First-principles data

RbK3Ga4H4 (Pm) was studied in DFT-r2SCAN, where its enthalpy of formation equals -0.2 eV/atom.

ordered CdS₀.₇₅Te₀.₂₅ (No. 8) was studied in DFT-HSE06 (remark: doubtful), where its hole eff. mass (directional harmonic avg.) equals 0.378 m0.

Within DFT-r2SCAN, a (0001)-oriented surface of cadmium oxide (CdO) (No. 194) (4.7 Å slab) is found to have a γ_surf of 0.6 J/m². In the lab, CdO (Fm-3m) shows a mean surface energy of 0.5 J/m² (rough surface enthalpy from heat of dissolution of powder, heat of solution calorimetry).

Neutral V(As) (site 1 of 5) in Ga₃In₄P₂As₅ (No. 160) (42-atom cell, chemical potentials of the pure elements) was studied in DFT-HSE06 (remark: doubtful: it includes the strain energy of another functional's geometry), where its defect formation enthalpy ΔHf equals 2.7 eV.

Within MACE-MPA-0 (machine-learned potential), MnNi5 (Cmmm) is found to have a bulk elastic modulus of 184 GPa.

Neutral V(O) (site 4 of 4) in Pb₂UTeO₈ (No. 14) (24-atom cell, chemical potentials of the pure elements) was studied in SevenNet-l3i5 (machine-learned potential), where its defect formation enthalpy ΔHf equals 1.4 eV.

A sheet of BiAsSe3 (R3m) (2 layers) was studied in DFT-HSE06, where its conduction band minimum below the vacuum level equals 4.9 eV.

The (100) surface of ScTiTaO6 (P42nm) (4.7 Å film) was studied in DFT-HSE06, where its ionization potential equals 9.0 eV.

Within optB88-vdW, neutral V(Ag) in intermetallic Mg₃Pd₂Ag₃ (No. 189) (periodic cell with 24 atoms) is found to have a near-Fermi-level density of states (DOS, window half-width ≈ 0.4 eV) of 0.319 states/eV per atom.

Neutral Mg(Se) (site 2 of 4) in Cd₃Mg₃Se₄Te₂ (No. 156) (48-atom cell, chemical potentials of the pure elements) was studied in DFT-PBEsol, where its defect formation enthalpy ΔHf equals 4.6 eV.

Within DFT-HSE06, Bi₃GaAl₂Cs₃H₃ (No. 146) is found to have an enthalpy of formation of -0.3 eV/atom.

Within N12, Lu(Y) in yttrium germanide (Y₃Ge₅) (No. 190) (sublattice concentration 1/12) (remark: doubtful: it includes the strain energy of another functional's geometry) is found to have a substitution energy E_sub of 0.3 eV.

A (100)-oriented surface of intermetallic Cu₃Sn (No. 139) (9.6 Å slab) was studied in MS-PBEl, where its near-Fermi-level density of states (DOS, window half-width ≈ 0.2 eV) equals 0.295 states/eV per atom.

A (110)-oriented surface of calcium rhodium phosphide (CaRhP) (No. 109) (10.2 Å slab) was studied in MVS, where its work function φ equals 3.7 eV.

Within MS-PBEl, a (100) film of MnAl (about 8 Å thick (on the ordered crystal's own axes), with In for the outermost Al) is found to have a magnetization M of 1.4 Bohr magnetons per atom.

Within DFT-PBEsol, a (110)-oriented surface of intermetallic CoPt₄Pd (No. 123) (7.7 Å slab) is found to have a near-Fermi-level density of states (DOS, window half-width ≈ 0.2 eV) of 1.336 states/eV per atom, a spin polarization near the Fermi level of -17.33 % and a maximum site-projected spin moment of 2.108 Bohr magnetons.